## intermediate in the aqueous cleavage of the Ge-O bond of GeH3-OH by water, 3 further explicit waters, in pure water, associative path; at this point: adduct
B3LYP-D4/C-PCM results
interatomic distance r(Ge-O) for the bond to the departing group: 1.951 Å

## initially bare α-Al2O3(0001), then modified (O replaced by 2 F: 7.3 per nm²), recoil ejection of AlF from the surface, kick along the outward normal to the group AlF as a whole, which has 1 Al-O and 2 Al-F bonds to the surface and whose Al lies 0.88 Å below the highest atom, 1.37 nm² cell at 0 K, one trajectory after a recoil of 8.51 eV, the departing fragment being the kicked atoms with any ligands that hung on them, less any that have broken away
r²SCAN molecular dynamics results
upward displacement of the departing fragment at t = 155.91 fs: 3.51 Å
upward displacement of the departing fragment at t = 251.57 fs: 4.01 Å

## clean Pt(111) single-crystal surface, ordered monolayer of the amine C10H6F17N (R-NH2 → RNH2*, R = 1H,1H,2H,2H-perfluorodecyl), molecules packed at 3 per nm², 1 to a cell
rev-vdW-DF2 results
number of gauche defects in the tails: 0 per cell
avg. no. of bonds to substrate: 1 per molecule
d(N_mol–Pt_surf): 2.16 Å

## Nb4 adsorbed on single-layer 1T-HfS<sub>2</sub>, most stable cluster geometry obtained, surface reaction not included
r²SCAN+rVV10 results
remark: this method missed its lab check; rests on an intact structure that is metastable against reacting with the surface
energy per atom to break the cluster up completely into isolated adatoms on the surface: 0.32 eV
ΔE per atom relative to bulk metal: 1.98 eV
per-atom atomisation energy of the adsorbed cluster into gas-phase atoms, leaving the clean slab: 4.78 eV
E_2 + E_2 − E<sub>N</sub> (adsorbed clusters, N the total number of atoms): 1.33 eV

## amorphous In-Ga-Zn oxide (In:Ga:Zn = 1:3:2), O atom (bonded to 1 In, 1 Ga and 2 Zn; 3.57 Å from the defect) at an O vacancy holding one H (charge -1; as H on metal; the missing O was bonded to 2 Ga and 1 Zn; nearest metals Ga at 1.6 Å, Zn at 1.7 Å, Ga at 1.9 Å, Ga at 2.9 Å and Zn at 3.4 Å)
LAK on r²SCAN geometries results
remark: such values missed their lab check; a learned potential made the glass; it may ionize in a larger cell; metals trap two of the electrons, and in HSE06 such forms are almost never as stable as charge +1
C_Q (e²qQ/h) of ¹⁷O: 2.70 MHz

## bare AlN(10-10), ordered monolayer of the phosphonic acid C6H7O3P (R-PO(OH)2 → RPO3H* + H*, R = phenyl, H* on a surface anion), 3.24 molecules per nm², 1 per cell
BEEF-vdW on rev-vdW-DF2 geometries results
remark: not checked against measurements; protons moved, so the layer isn't quite the equation's product
energy of reaction per attached molecule starting from the unfunctionalised substrate and the gas (negative if downhill): -6.49 eV

## wurtzite GaN (P6<sub>3</sub>mc), zinc–manganese complex (Zn<sub>Ga</sub>–Mn<sub>Ga</sub>), charge +1, spin 1, about Cs symmetry, nucleus: Ga with 4 N at 1.93 to 2.03 Å, 3.2 Å from the atom with the most spin
r²SCAN on HSE06 geometries results
remark: the isotropic part lacks core polarization; in a test radical the isotropic part was over 25% off the all-electron value
A<sub>iso</sub>(⁶⁹Ga): 24.9 MHz
dipolar hyperfine coupling T(⁶⁹Ga) (A∥ = A<sub>iso</sub> + 2T): 1.77 MHz

## Cl–Si(100)(2×1) with one Si–Cl bond per dimer atom, Al atom (in CH4Al; bonded to H and C, and to 2 Cl of the surface) of reacted AlHMe2 (split into CH4AlCl (with Cl from the slab, on Cl) and CH3 (on Si)), areal coverage of 0.85 per square nanometer
r²SCAN ΔSCF on r²SCAN+rVV10 geometries results
remark: its lab check passed, but had no case like this; its calibration, in a metal, may not carry over; other products may be lower
Al 2p3/2 BE (vs. E<sub>vac</sub> of the adsorbate-free surface, one-point calibration to experiment): 78.86 eV

## non-crystalline ZnSnO<sub>3</sub>, reaction Zn-O + H2 → Zn-H + H-O of one molecule with one Zn-O bond, at one 2.07 Å bond of the attacked ZnO4 unit, selected for low transition-state energy, the leaving O bound to 3 Zn and 1 Sn at 97°, 111° and 125° from the bond
r²SCAN+rVV10 results
remark: a learned potential made the glass
calculated supercell bandgap at the Γ point prior to insertion of the molecule: 1.24 eV
calculated reactant-state energy gap of the cell at the Gamma point (molecule alongside): 1.26 eV

## Pt2Si (I4/mmm), in shear on (011) along [100], other stresses relaxed
r2SCAN results
elastic strain energy per atom at a shear strain of 8.3%: 36.3 meV atom⁻¹

## LaF<sub>3</sub>(0001), ligand transfer F* + GeCl4 → Cl* + GeFCl3, which hands Cl to a top La atom (originally bonded to 9 F), surface area of 1.33 nm² per cell
r²SCAN+rVV10 results
remark: not checked against measurements; other bonds change too
binding energy of the reactant on the surface before reaction (negative if bound): -0.70 eV
reaction energy from the separated reactants to the separated products: -0.08 eV
final-state energy before desorption, relative to the separated reactants: -1.04 eV
E<sub>des</sub> of the gaseous product: 0.96 eV

## oxygen-deficient Sc-doped rutile TiO<sub>2</sub> (2 Ti-site Sc and 1 O vacancy in 8 f.u.), (101) film strained to lattice-match IrO<sub>2</sub>, minimum-energy configuration among those sampled, P1 space group, ideal rutile coordinate system
r²SCAN+rVV10 results
remark: not checked against measurements; the film keeps a shear from its dopants' order; undoped rutile TiO2 comes out much too soft; includes local shifts around the defects
ionic polarization P<sub>ion</sub> (nominal charges): 7.0 μC/cm²